Computed values

r²SCAN run on Sn2BiSbSe2S3 in Cm finished: energy of mixing ΔE_mix (reference states: Sn2BiSbSe5 and Sn2BiSbS5, both in space group Cm) = 1.886 meV/atom